Sr2Ru4Ge2AsP [Amm2] by MACE-MPA-0 (machine-learned potential) → ΔEf -0.66 eV/atom
cobalt digermanide (CoGe₂) [#225] by hybrid DFT (HSE06) (remark: doubtful: it includes the strain energy of another functional's geometry) → ΔEf 0.05 eV/atom
Al₃SiCN₃ [#6] by SCAN+rVV10 → ΔEf -1.34 eV/atom
CdBi₃N [#221] by AM05 → ΔEf 0.50 eV/atom
AlLaZnIn₂ [#119] by PET-MAD-S 1.6 (machine-learned potential) → ΔEf -0.40 eV/atom
Ir3PtAl4 [P4/mmm] by DFT-PBEsol → ΔEf -0.93 eV/atom
In4AlAs2P3 [Imm2] by PET-OMAD-S (machine-learned potential) → ΔEf -0.25 eV/atom
IrRhAl₂ [#67] by DFT (LDA) (remark: doubtful: it includes the strain energy of another functional's geometry) → ΔEf -0.72 eV/atom
La4NAsSb2 [P2/m] by DFT (r2SCAN) → ΔEf -1.40 eV/atom
ordered Sr₀.₇₅Ba₀.₂₅S [#221] by DFT (r2SCAN) → ΔEf -2.45 eV/atom
SnGe₂Pb₂ [#8] by TPSS (remark: doubtful: it includes the strain energy of another functional's geometry) → ΔEf 0.23 eV/atom
TaNiCuZn [#216] by DFT (r2SCAN) → ΔEf -0.12 eV/atom